[DFT (r2SCAN)] Li2HgSnSe4 in I-42m, (101) surface: surface energy per unit area = 0.36 J/m²
[DFT (r2SCAN)] Co3Zn2Ge2 in R-3m, (0001) surface: surface energy per unit area = 1.42 J/m²
[DFT (r2SCAN)] Cd4 Ho1 (011) surface in Imma: surface energy per unit area = 0.76 J/m²
[DFT (r2SCAN)] omega-Zr (101̄1) surface in P6/mmm: surface energy per unit area = 1.82 J/m²; vs observed: Zr (α (hcp), P63/mmc): mean surface energy 1.9 J/m²
[r2SCAN+D4] C8 F12 Pt1 S4 (122̄) surface in P2₁/c: surface energy per unit area = 0.09 J/m²
[r2SCAN+rVV10] As1 Cd1 Sb1 (131̄) surface in C2: surface energy per unit area = 0.58 J/m²
[DFT (r2SCAN)] Hg1 Mg4 S5 (130) surface in I4/m: surface energy per unit area = 0.41 J/m²
[DFT (r2SCAN)] Mg2 O5 Te1 (112̄) surface in C2/c: surface energy per unit area = 1.20 J/m²
[DFT (r2SCAN)] Sc2GaAs in Cmcm, (101) surface: surface energy per unit area = 1.00 J/m²
[DFT (r2SCAN)] Zr3Co2Zn in P4/mmm, (001) surface: surface energy per unit area = 1.86 J/m²
[DFT (r2SCAN)] Fe3 Ge2 Zr1 (101̄4) surface in P6₃/mmc: surface energy per unit area = 1.66 J/m²
[DFT (r2SCAN)] Co2 In1 Zr2 (100) surface in P4/mbm: surface energy per unit area = 1.94 J/m²
[r2SCAN+rVV10] Nb1 Te3 (010) surface in Cmcm: surface energy per unit area = 0.25 J/m²
[DFT (r2SCAN)] L12 Ni₃Si (221) surface, without spin polarization: surface energy per unit area = 2.42 J/m²
[DFT (r2SCAN)] Ca2 N8 Si5 (001) surface in Cc (remark: may be polar): surface energy per unit area = 2.20 J/m²
[DFT (r2SCAN)] Rh1 Y3 (031) surface in Pnma: surface energy per unit area = 1.04 J/m²
[DFT (r2SCAN)] double perovskite La₂MgGeO₆ (011̄5) surface: surface energy per unit area = 1.43 J/m²
[DFT-PBEsol] spinel MgCr₂O₄ (310) surface (remark: may be polar): surface energy per unit area = 1.80 J/m²
[DFT (r2SCAN)] As1 Ca1 Li1 (102) surface in Pnma: surface energy per unit area = 0.84 J/m²
[r2SCAN+rVV10] N9 O1 P1 (111̄) surface in P2₁/c: surface energy per unit area = 0.13 J/m²
[DFT (r2SCAN)] Li1 N1 O3 (011̄8) surface in R3̄c: surface energy per unit area = 0.30 J/m²
[DFT (r2SCAN)] N2 S1 Zr2 (0001) surface in P3̄m1: surface energy per unit area = 1.14 J/m²
[DFT (r2SCAN)] Ge1 Hf1 Mn1 (112) surface in Pnma: surface energy per unit area = 1.78 J/m²
[DFT (r2SCAN)] Heusler Fe₂TiAl (111) surface: surface energy per unit area = 2.34 J/m²
[DFT (r2SCAN)] CsCl-type CoBe (210) surface: surface energy per unit area = 2.57 J/m²
[r2SCAN+rVV10] BeCdSn2P4 in I-4, (103) surface (remark: may be polar): surface energy per unit area = 0.98 J/m²
[DFT (r2SCAN)] Er1 Mg3 Ni8 (0001) surface in R3m, without spin polarization: surface energy per unit area = 1.77 J/m²
[DFT (r2SCAN)] Ca2 Sn3 Zn1 (0001) surface in P6₃/mmc: surface energy per unit area = 0.74 J/m²
[DFT (r2SCAN)] Ag3 Li1 O2 (100) surface in Ibam: surface energy per unit area = 0.83 J/m²
[r2SCAN+rVV10] Tl4SI2 in Pbam, (101) surface: surface energy per unit area = 0.24 J/m²
[r2SCAN+rVV10] Ag2GeSeS2 in Cmc21, (010) surface: surface energy per unit area = 0.36 J/m²
[DFT (r2SCAN)] Au7 Pd5 (100) surface in C2/m: surface energy per unit area = 1.31 J/m²